Simulation summary

Task: estimate the SOGGA result for Fe3As (Pm-3n) (remark: without LO-TO splitting).
Answer: highest zone-center phonon 385 cm⁻¹